First-principles data

gaseous hfac (name: the neutral radical of the hexafluoroacetylacetonato ligand) was studied in ωB97X-D3(BJ), where its zero-point energy equals 1.749 eV. gaseous CoCl2(PH3) (name: dichloro(phosphine)cobalt) was studied in ωB97X-D3(BJ), where its zero-point energy equals 0.803 eV, its lowest harmonic wavenumber equals 54 cm-1 and its highest harmonic wavenumber equals 2537 cm-1. Within ωB97X-D3(BJ), gaseous Al(vinyl)3⁻ (doublet, anion of: trivinylaluminium) is found to have a zero-point energy of 3.375 eV. gaseous PH2(CF3) (name: (trifluoromethyl)phosphine) was studied in ωB97X-D3(BJ), where its zero-point energy equals 0.884 eV, its lowest harmonic wavenumber equals 166 cm-1 and its highest harmonic wavenumber equals 2478 cm-1. gaseous PO2I⁻ (doublet, anion of: iododioxophosphorus) was studied in ωB97X-D3(BJ), where its zero-point energy equals 0.218 eV. gaseous Mo(NtBu)2(NMe2)2⁺ (doublet, cation of: bis(tert-butylimido)bis(dimethylamido)molybdenum) was studied in ωB97X-D3(BJ), where its zero-point energy equals 11.406 eV. Within ωB97X-D3(BJ), gaseous SeH(CF3)⁺ (doublet, cation of: hydrido(trifluoromethyl)selenium) is found to have a zero-point energy of 0.594 eV, a lowest harmonic wavenumber of 145 cm-1 and a highest harmonic wavenumber of 2430 cm-1. gaseous SnCl2(OH)⁺ (singlet, cation of: dichloro(hydroxo)tin) was studied in ωB97X-D3(BJ), where its zero-point energy equals 0.439 eV, its lowest harmonic wavenumber equals 103 cm-1 and its highest harmonic wavenumber equals 3803 cm-1.